First-principles data

amorphous SiO2 after drying, with 1.4 free OH/nm² and exposed, strained Si centers, C atom (bonded to 2 H, C and S) of intact adsorbed EtSH, coverage 0.69 per nm² / HSE06 ΔSCF on r2SCAN+rVV10 geometries (remark: not checked against measurements; one small patch, and a learned potential made the glass; the surface is metastable, as it has a lower form; at best metastable, as a reacted form is lower) / core-level C 1s binding-energy shift (relative to C bonded to 2 H, C and S in gaseous EtSH) 0.85 eV